compound  symmetry  system  theory  remark  result
transition state of the gas-phase protolysis SiCl(CH3)3 + CH3C(O)OH → SiCl(CH3)2(OC(CH3)(O)) + CH4  -  singlet PES  ωB97X-D3(BJ)  -  r_Si–C (breaking bond) 2.11 Å; Mayer bond order of the breaking Si–C bond 0.68; r_H–O (breaking bond) 1.33 Å; Mayer bond order of the breaking H–O bond 0.37; bond-forming Si···O distance 1.94 Å; Mayer bond order of the incipient Si···O bond 0.68
Al(CH3)3* on I-precovered Al-terminated γ-TiAl(110) (6.6 I per nm²)  -  supercell area of 1.37 nm²  RPBE//rev-vdW-DF2  the same calculation in rev-vdW-DF2 missed its lab check on clean surfaces; the surface itself rearranges; an adsorbed state may be short-lived; may include a further rebuilding of the surface; it binds differently on the clean surface  adsorption energy difference from the bare surface (positive if weaker) 0.28 eV
In-Ga-O in the amorphous phase (In:Ga at. ratio 3:1)  -  hydroxyl's H at an O vacancy holding two H (charge +2)  HSE06 on r2SCAN geometries  such values missed their lab check, which had only other elements; a learned potential made the glass; some sites include a lasting rearrangement of the glass  ²H nuclear quadrupole coupling constant C_Q (mean absolute value, 8 sites) 0.230 MHz; lower end of the range of ²H C_Q magnitudes at 8 sites 0.152 MHz; highest absolute value of C_Q(²H) across 8 sites 0.291 MHz; 1σ spread in the magnitude of C_Q(²H) across 8 sites 0.049 MHz; mean magnitude of the ²H quadrupolar coupling constant C_Q over the 4 sites whose O is bonded to 2 In and 1 Ga 0.245 MHz; mean magnitude of the nuclear quadrupole coupling constant C_Q of ²H over the 3 sites whose O is bonded to 3 In 0.215 MHz
β-Si3N4(0001) with 6.0 NH2 and 6.0 NH per nm²  -  band of the symmetric N-H stretch of NH2 bonded to Hf (the higher in wavenumber of 2 such; one mode per cell) at the reacting site before the step N-HfCl(NH2)2* + NH3 → N-Hf(NH2)3* + HCl (earlier: HfCl4 binds at N-H and loses Cl as HCl, then NH3 replaces the grafted group's Cl with NH2, releasing HCl (twice)), 1.5 nm² cell  rev-vdW-DF2  not checked against measurements  IR band intensity per simulation cell (electric field along the surface normal) 1.7 km/mol
h-BN  P63/mmc  C on B's site next to N on B's site, at the measured lattice, charge 0, spin 1/2, about C1 symmetry, nucleus: B with 3 N at 1.43 to 1.44 Å, 2.42 Å from the atom with the most spin, the higher in isotropic coupling's size of 2 such  DD-PBE0 on HSE06 geometries  -  ¹¹B Fermi contact term A_iso 17.2 MHz; dipolar hyperfine coupling T of ¹¹B (A∥ = a_iso + 2T) 2.77 MHz; boron-11 quadrupole coupling constant (QCC) 3.64 MHz; Voronoi spin population of the atom 0.017 electrons
formation of CH3CHI* and H* from CH3CH2I* on the Rh(111) slab with Cp preadsorbed at a surface density of 1.9 nm⁻²  -  supercell area of 1.57 nm²  harmonic transition-state theory on RPBE//rev-vdW-DF2  any barrier to entering the layer is left out; only an estimate, as no saddle converged; may be too fast, as any rise to the separated fragments isn't counted; a reactant or product has no intact minimum; further bonds break past the saddle  log10(reaction probability per collision from the gas) at 300 °C, site blocking by the layer ignored -9.8
zinc-blende ZnSe  F-43m, no. 216  Va_Se-Li_Zn associate, charge -1, atom: Li with 3 Se at 2.47 Å, part of the defect  r2SCAN ΔSCF  such values missed their lab check, which had only other elements  Li 1s core-level binding energy shift relative to substitutional Li on the Zn site in charge state -1 0.89 eV; Li 1s BE shift due to initial-state effects, relative to the Li-on-Zn defect at q = -1 0.80 eV; final-state relaxation contribution to the Li 1s BE shift (reference: Li on the Zn sublattice at charge -1) 0.09 eV
bare Co(0001)  -  O atom (bonded to N, and to Co of the surface) of intact adsorbed N2O, coverage 1.19 per nm²  r2SCAN ΔSCF on r2SCAN+rVV10 geometries  not checked against measurements; at best metastable, as a reacted form is lower  O 1s BE shift (after adding the work function of the surface without adsorbates, reference: O attached to N in N2O vapor) -6.69 eV; O 1s BE shift, initial-state part (adsorbate-free surface WF added, reference: O bonded to N in gas-phase N2O) -1.49 eV; O 1s BE shift due to final-state effects, referenced to O bound to N in N2O vapor (WF of the adsorbate-free surface added to the BE) -5.20 eV
single Re atom on free-standing graphene with a double vacancy in its 555-777 reconstruction  -  at the top of the penetration barrier  r2SCAN+rVV10  -  perpendicular distance from the mid-plane of the sheet 0.16 Å; atoms-in-molecules (AIM) charge on Re 1.47 e; m_Hirshfeld(Re) 1.23 μ_B; total magnetic moment 1 μ_B; shortest rhenium–carbon distance 1.91 Å; energy required to deform the sheet 8.95 eV
non-crystalline In–Ga–Zn oxide with [In]:[Ga]:[Zn] = 1:4:1  -  O atom (bonded to 1 In and 2 Ga; 3.50 Å from the defect) at interstitial H (charge -1; as a hydroxyl; nearest metals Ga at 2.4 Å, Ga at 2.5 Å, In at 2.5 Å, Ga at 3.3 Å and Ga at 3.5 Å)  HSE06 on r2SCAN geometries  such values missed their lab check; a learned potential made the glass; the structure isn't a minimum in HSE06; metals trap two of the electrons, and in HSE06 such forms are almost never as stable as charge +1; includes a lasting rearrangement of the glass  nuclear quadrupole coupling constant C_Q of ¹⁷O 5.78 MHz
In-Zn-O in the amorphous phase (In:Zn at. ratio 2:1)  -  O atom (bonded to 3 In and 1 Zn; 3.05 Å from the defect) at an O vacancy with one H 3.8 Å away (charge -1; as H on metal; the missing O was bonded to 3 In and 1 Zn; the metals nearest to the vacant site are Zn at 1.8 Å, In at 1.8 Å, In at 2.2 Å, Zn at 2.9 Å and In at 3.2 Å)  r2SCAN meta-GGA  such values missed their lab check; a learned potential made the glass; it may ionize in a larger cell; metals trap two of the electrons, and in HSE06 such forms are almost never as stable as charge +1; the sign means little, as η is near 1  nuclear quadrupole coupling constant C_Q of ¹⁷O 2.00 MHz; electric-field-gradient (EFG) asymmetry η 0.92
Ti(CH3CH(CH3)O)4 adsorbed on Si-terminated C54-TiSi2(111)  -  -  detailed balance with unit sticking on rev-vdW-DF2  this method missed its lab check on binding energies  log10 k_des (s⁻¹) at 200 °C 1.3; log10 k_des (s⁻¹) at 300 °C 4.7; log10 k_des (s⁻¹) at 400 °C 7.0
zinc-blende ZnS  -  Zr_Zn, chemical potentials referenced to the elemental phases  HSE06 hybrid DFT  a hybrid suits this metal reservoir poorly; not checked against measurements  formation energy for E_F in the middle of the band gap 0.16 eV; ground-state defect charge for E_F − E_V = E_g/2 2 e; ΔE_f(q = +2) with the Fermi energy at the VBM -3.21 eV; ΔE_f(q = +1) with the Fermi energy at the VBM -1.51 eV; ΔE_f(q = 0) with the Fermi energy at the VBM 1.20 eV
hydroxylated monoclinic ZrO2(-111) surface (4.5 bridging OH/nm²)  -  Si atom (bonded to 3 O and C) of intact adsorbed (3-aminopropyl)triethoxysilane, coverage 0.75 × 10¹⁴ cm⁻²  r2SCAN on r2SCAN+rVV10 geometries  a bond of the surface opens  ground-state Bader charge of Si 3.08 e; Bader charge of Si with the core hole (hole charge included) 2.93 e; adsorbate Bader electron gain in the core-hole state (overstates charge transfer) 0.09
α-quartz SiO2(10-10), vicinal silanol density 7.6 nm⁻²  -  band of the rock of CH3 bonded to Si (mixed with the antisymmetric Si-C stretch of CH3 bonded to Si; the 2nd highest in wavenumber of 3 such; 2 modes per cell) at the reacting site after the step O-H* + SiMe3(NMe2) → O-SiMe3* + HNMe2, 1.3 nm² surface cell  DFT (PBEsol)  such values missed their lab check in r2SCAN+rVV10; the product may have lower forms  intensity-weighted band center in the harmonic approximation 746 1/cm
H interstitial near the interfaces of Hf0.5Zr0.5O2 on SiO2 on Si(001)  -  0.7 Å into the amorphous SiO2 from interface 1, the upper (001) face of Si against SiO2, bonded to 2 Si at charge +1, bonded to 1 Si at charge -1, Fermi level at the VBM of Si, against H2 molecules  r2SCAN meta-GGA  one site in one model; not converged with the cell's size; its depth differs with its charge; not checked against measurements  E_f (q = -1) 1.62 eV
a free-standing (10-10) film of 6 cation layers cut from wurtzite (P63mc) AlN  -  3×2 cell, bare, doped with 1 Lu for Al per 92 Å² cell, dopants in the outermost cation layer  r2SCAN on r2SCAN+rVV10 geometries  the same calculation in r2SCAN+rVV10 missed its lab check  segregation energy per Lu atom from the film center, negative if favored -1.630 eV per Lu
RhF6 + GeH3 → RhF5 + GeH3F (abstraction, gas phase)  -  -  ωB97X-D3(BJ)  -  ΔS of reaction at 1 bar and 298 K 27.8 J/(mol K); ZPE correction to ΔH_rxn 5.5 kJ/mol
non-crystalline In–Ga–Zn oxide with [In]:[Ga]:[Zn] = 3:1:1  -  O atom (neighbours Zn at 1.96 Å (which has 3 O), Ga at 1.97 Å (5 O), In at 2.26 Å (6 O), In at 2.28 Å (5 O)), undefected host, quenched structure no. 8, broadening width 1 eV, energies corrected to reproduce the experimental peak in ZnO  LAK with a full core hole on r2SCAN geometries  not checked against measurements; a learned potential made the glass  O K-edge absorption cross section at the 1st of 2 peaks 1.16 Mb; σ_abs at O K-edge peak 2 of 2 0.73 Mb
fluorine incorporated in place of oxygen in an amorphous oxide of In, Ga and Zn in the atomic ratio 2:1:2  -  at the oxygen site bound to zinc at 1.93 and 1.93 Å and to indium at 2.16 and 2.22 Å prior to defect formation  HSE06 hybrid DFT  a learned potential made the glass; not checked against measurements; one site in one model  Fermi level, counted upwards from the conduction band minimum, at which the ion takes two electrons and parts into a neutral O vacancy and a distant ion (charge +1) 1.02 eV
gas-phase dissociative ionization e⁻ + TeH(OtBu) → Te(OtBu)⁺ + H + 2 e⁻  -  -  PBE0-D3(BJ)//ωB97X-D3(BJ)  not checked against measurements  thermodynamic energy threshold E_thr at 0 K 10.40 eV
4H-SiC  P63mc  Be on Si's site next to Mg on Si's site, 4H polytype, charge -1, spin 1/2, on the hexagonal site of Si and the hexagonal site of Si, about C1 symmetry, nucleus: Mg with 4 C at 2.06 to 2.19 Å, part of the defect, 2.17 Å from the atom with the most spin  HSE06 hybrid DFT  may be spin-contaminated; the isotropic part lacks core polarization  smallest-magnitude principal value of the ²⁵Mg hyperfine tensor 2.39 MHz; ²⁵Mg A-tensor eigenvalue ranked second by absolute value 7.17 MHz; largest-magnitude principal value of the ²⁵Mg hyperfine tensor 12.7 MHz
aqueous-phase hydrolysis of the Si-Ge linkage by water in the Si(OH)F2-GeH3 cluster representing SiGe  -  associative pathway in pure water, 3 extra explicit H2O  ωB97M-V/C-PCM//B3LYP-D4  this method missed its lab check; the change with temperature is unreliable; ωB97M-V's barriers for Ge and SiGe are far above those from measured etch rates  log10 of the pseudo-first-order Eyring rate constant per bond in s⁻¹ at 80 °C in pure water 0.0; log10 of the pseudo-first-order Eyring rate constant per bond in s⁻¹ at 160 °C in pure water 0.9
SnF4(001)  -  reaction Sn(tfac)2* + 2 F* → Sn vacancy + SnF2(tfac)2(g) (tfac = trifluoroacetylacetonate) at a top Sn atom (originally bonded to 6 F), 1.65 nm² supercell  rev-vdW-DF2//r2SCAN+rVV10  not checked against measurements  ΔE_des of the etch product 2.98 eV
the reaction CoCp(CO)2(g) + 5/2 SiH2I2(g) → CoSi2(s) + CpH(g) + 1/2 SiI2(g) + 2 CO(g) + 4 HI(g)  -  -  optB88-vdW//rev-vdW-DF2  this method missed its lab check, putting depositions too far uphill  electronic energy change of the reaction, ΔE 3.56 eV; reaction Gibbs energy at 200 °C with all gaseous species at partial pressures of 1 bar 0.83 eV; reaction Gibbs energy at 300 °C with all gaseous species at partial pressures of 1 bar 0.32 eV; reaction Gibbs energy at 400 °C with all gaseous species at partial pressures of 1 bar -0.19 eV
Ga-Zn-O in the amorphous phase (Ga:Zn at. ratio 1:2)  -  O atom (bonded to 4 Zn; 2.74 Å from the defect) at interstitial H (charge -1; as a hydroxyl; nearest metals Zn at 2.4 Å, Zn at 2.4 Å, Zn at 2.4 Å, Zn at 2.7 Å and Ga at 2.9 Å)  LAK on r2SCAN geometries  such values missed their lab check; a learned potential made the glass; it may ionize in a larger cell; metals trap two of the electrons, and in HSE06 such forms are almost never as stable as charge +1; includes a lasting rearrangement of the glass  nuclear quadrupole coupling constant C_Q of ¹⁷O 4.26 MHz
MFM capacitor of tetragonal (P4mm) PbZr0.5Ti0.5O3 (001) with its Rh-terminated RhAl(001) top and bottom electrodes shorted  -  17 cation planes thick, ending in (Zr,Ti)O2, ordered alloy, CsCl-type RhAl strained to fit the film, abrupt single-domain model  r2SCAN+rVV10  not checked against measurements; the electrode is strained by up to 5.2%  strain normal to the interface at the film's mid-thickness, taking bulk with the same in-plane lattice as zero -0.8 %
fcc Cu Σ5(310)[001] STGB (Mo on a host site at the boundary)  -  0 K tensile test normal to the GB at fixed cross section, one Mo solute per 0.20 nm² of GB, bicrystal model with 40 sites, 3.6 Å smallest width and 12 Å GB spacing, elongation relative to the clean bicrystal, tension positive  DFT (PBEsol)  -  normal stress σ at a strain of 18% 21.8 GPa; normal stress σ at a strain of 21% 22.9 GPa; normal stress σ at a strain of 22.5% 23.4 GPa
β-Ga2O3  C2/m  interstitial H next to interstitial O, net spin 1 μB at charge +2 and 0 μB at charge +1  r2SCAN meta-GGA  the pair isn't bound at some charges; from an extrapolated curve; such barriers missed their lab check, and real ones can be far lower  Marcus barrier for conduction-band electron capture by the +2 charge state 0.51 eV
ScF3(100) (6-fold coordinated site)  -  reaction Sc(OCH3)2* + F* → Sc vacancy + ScF(OCH3)2(g) at a top Sc atom (originally bonded to 6 F), 1.62 nm² supercell  r2SCAN+rVV10  not checked against measurements; includes a rearrangement of the surface; the vacancy's form may be peculiar to r2SCAN+rVV10  ΔE_des of the etch product 4.79 eV
In-Zn-O in the amorphous phase (In:Zn at. ratio 1:2)  -  O atom (bonded to 2 In and 2 Zn at 1.95 to 2.48 Å), non-defective cell, melt-quench realization 6  r2SCAN meta-GGA  such values missed their lab check; a learned potential made the glass  nuclear quadrupole coupling constant C_Q of ¹⁷O 2.07 MHz; electric-field-gradient (EFG) asymmetry η 0.52
Mo((CH3)3CN)2(N(CH3)2)2 adsorbed on Mo(321) precovered with 5.4 CH3 per nm²  -  supercell area of 1.67 nm²  optB88-vdW//rev-vdW-DF2  the same calculation in rev-vdW-DF2 missed its lab check on clean surfaces; the layer rearranges into a higher form than its reference, and a lower one may exist; an adsorbed state may be short-lived; the search may have missed a lower arrangement of the layer  binding energy to the surface (negative if bound) -1.78 eV; adsorption energy difference from the bare surface (positive if weaker) 2.90 eV